First-principles data

Calculations on Bi$_2$PbS$_4$ (R$\bar{3}$m) with DD-RSH-CAM yield a calculated E$_g$^dir of 1.306 eV.
With r2SCAN meta-GGA, we obtain for chalcopyrite CuGaTe2 (I-42d) (-0.5% uniaxial strain along [110]) a calculated E$_g$^dir of 0.740 eV. In experiments on unstrained CuGaTe2 (chalcopyrite, I-42d), the band gap is 1.23 eV.
With HSE06 hybrid DFT, we obtain for AgMgRbTe$_2$ (I$\bar{4}$m2) a calculated E$_g$^dir of 2.328 eV.
Calculations on BiScO$_3$ (Cc) with MVS yield a calculated E$_g$^dir of 3.354 eV.
With DFT-LDA, we obtain for GeIBr$_2$ (C2/m) a calculated E$_g$^dir of 2.280 eV.
Calculations on HgMg$_5$O$_6$ (C2/m) with HSE06 hybrid DFT yield a calculated E$_g$^dir of 3.420 eV.
Calculations on Tl4C2Te5Se (C2) with HSE06 hybrid DFT yield a calculated E$_g$^dir of 1.340 eV and a harmonic mean of the directional hole effective masses of 0.672 m0.
Calculations on BiCa$_2$CsO$_5$ (Immm) with AM05 yield a calculated E$_g$^dir of 1.544 eV.
Calculations on HgPb$_2$S$_2$Te (I$\bar{4}$m2) with PBEsol0 yield a calculated E$_g$^dir of 1.939 eV.
Calculations on Cd$_3$S$_2$Se (P6$_3$mc) with DFT-LDA yield a calculated E$_g$^dir of 0.538 eV.
Calculations on SnAl$_2$CaO$_6$ (P$\bar{3}$m1) with HSE06+D3 yield a calculated E$_g$^dir of 2.357 eV, a G$_{Hill}$ of 66.28 GPa, an E$_{Hill}$ of 176.5 GPa, a C$_{11}$ of 229.2 GPa, a C$_{12}$ of 107.6 GPa and a C$_{13}$ of 170.4 GPa.
With r2SCAN meta-GGA, we obtain for ordered ZnSe$_{0.2}$Te$_{0.8}$ (Cm) (+3% uniaxial strain along [001], other dimensions held) a calculated E$_g$^dir of 1.433 eV.
Calculations on Pb3Cd2S5 (R3m) with r2SCAN+rVV10 yield a calculated E$_g$^dir of 1.393 eV.
Calculations on NiAs-type BaO (-2.4% biaxial strain in the (11-20) plane) with HSE06 hybrid DFT yield a calculated E$_g$^dir of 3.814 eV, a median of the energy distribution of optical transitions of 9.669 eV, a total energy per atom referenced to zero strain of 10.42 meV atom⁻¹ and an average in-plane stress (σ$_{xx}$ + σ$_{yy}$)/2 (tensile > 0) of -3.285 GPa. Experiment gives unstrained BaO (NaCl type, Fm-3m) a smallest direct gap of 3.98 eV (single crystal, 2 K, direct gap at X point).
Calculations on CaAt$_2$ (P$\bar{3}$m1) (+3% biaxial strain in the (0001) plane) with LDA (VWN) yield a calculated E$_g$^dir of 2.554 eV.
With GW (G0W0 from HSE06), we obtain for Al$_4$Sc$_2$InN$_7$ (R3m) a calculated E$_g$^dir of 3.019 eV.
With DFT-LDA, we obtain for Au$_2$CO$_3$ (P2$_1$/m) a calculated E$_g$^dir of 1.040 eV.
Calculations on NbCsCl$_6$ (F$\bar{4}$3m) with SCAN yield a calculated E$_g$^dir of 2.569 eV.
With DFT-LDA, we obtain for Al$_2$Ga$_3$P$_4$Sb (Imm2) (+4.5% biaxial strain in the (001) plane, other dimensions held) a calculated E$_g$^dir of 0.556 eV.
Calculations on C2N2Te3 (Pnma) with HSEsol yield a calculated E$_g$^dir of 2.265 eV.
Calculations on VCu$_2$NaTe$_4$ (P$\bar{4}$2m) with vdW-DF3-opt1 yield a calculated E$_g$^dir of 0.553 eV.
With TASK, we obtain for V$_2$Ag$_2$MgBaO$_8$ (P$\bar{3}$) (+1.6% uniaxial strain along [0001], other dimensions held) a calculated E$_g$^dir of 3.605 eV.
With DD-r2SCANH, we obtain for Cd4MgPbSe4Te2 (Pmm2) (at 3 GPa) a calculated E$_g$^dir of 2.308 eV.
With HSE06 hybrid DFT, we obtain for ordered Al$_{0.8}$Ga$_{0.2}$As (I$\bar{4}$) a calculated E$_g$^dir of 2.572 eV.
Calculations on C$_{12}$H$_6$Se$_6$ (C2/c) (at 4 GPa) with RS-DDH yield a calculated E$_g$^dir of 1.686 eV.
With DSH, we obtain for NbCs$_2$O$_3$F (I4mm) (on the lattice of Rb2NbO3F) a calculated E$_g$^dir of 5.289 eV.
Calculations on SrAg2GeS2Se2 (P1) with GGA-PBEsol (remark: doubtful: the gap is so narrow that the bands may be crossed or inverted) yield a calculated E$_g$^dir of 0.083 eV.
With HLE17, we obtain for C$_2$N$_2$Se$_3$ (Pnma) (at 3 GPa) a calculated E$_g$^dir of 2.118 eV.
Calculations on InAl4P4N (Imm2) with B1WC yield a calculated E$_g$^dir of 1.872 eV.
Calculations on TaSrF$_7$ (P2$_1$/m) with r2SCAN+rVV10 yield a calculated E$_g$^dir of 6.243 eV.
Calculations on 15R-ZnS (+0.75% shear strain between [1-100] and [11-20]) with HSE06 hybrid DFT yield a calculated E$_g$^dir of 3.433 eV. Measurements on unstrained ZnS (zinc blende, F-43m) find a band gap of 3.7 eV.
Calculations on Al$_2$LuLaO$_6$ (P4/mmm) (at 6 GPa) with GGA-PBEsol yield a calculated E$_g$^dir of 3.628 eV.